Computed values

DFT-r2SCAN gives Zr3Al [Pm-3m] a net magnetic moment of 0.0 μB per atom.

r2SCANh predicts that Ag2CdGeS4 [Pmn21] has a net magnetic moment of 0.0 μB per atom.